First-principles data

Compound & Space group & Case & Theory & Remark & Result \\
\hline
Nb$_{5}$Te$_{4}$ (1 0 1) & I4/m & 10.3-Å-thick slab & DFT-r2SCAN & - & mean distance to the nearest neighbour 2.753 Å; distance between the film's outermost nuclei 9.772 Å; shortest distance between two atoms 2.539 Å \\
Rb$_{2}$NaMnH$_{6}$ & P$\bar{3}$m1 & - & TASK & - & magnetic moment 0.40 μB per atom \\
C$_{3}$N$_{2}$H$_{4}$I & C2/m & - & r2SCAN+D3(BJ) & doubtful & hole mass (harmonic mean over directions) 3.535 m_e \\
In$_{4}$GaAs$_{5}$ (1 0 0) & I$\bar{4}$ & 9.5-Å-thick slab & DFT-r2SCAN & - & mean distance to the nearest neighbour 2.615 Å; distance between the film's outermost nuclei 8.309 Å; shortest distance between two atoms 2.491 Å \\
Sr$_{2}$Pd$_{3}$AuGa$_{4}$ & P$\bar{4}$m2 & substitutional In impurity at the Ga site (In$_{Ga}$) (site 1 of 3), 1 in every 16 substituted & MACE-MPA-0 (machine-learned potential) & - & substitution energy 0.27 eV \\
Sc$_{2}$FePt & Fm$\bar{3}$m & neutral O interstitial defect (O$_{i}$), 32-atom host supercell & PBEsol+DMFT & - & largest lasting moment of a d shell in the paramagnet 1.012 μB; largest instantaneous moment of a d shell 1.913 μB \\
Sr3Ga2O6 & I4/mmm & - & DFT-r2SCAN & - & formation energy -2.68 eV per atom \\
Sc$_{5}$Al$_{3}$ & P4/mmm & - & mBEEF & - & density of states within about 0.4 eV of the Fermi level 0.825 states/eV per atom \\